DFT results

HfZrS2Te2 in C2/m, sheet, 3 layers by DFT-LDA → density of electronic states g(E) within roughly 0.2 eV on either side of the Fermi level 0.148 states/eV per atom
Au2Sb in P63/mmc, (0001) surface, 17.1 Å film by DFT (PBEsol) → E_vac − EF 4.75 eV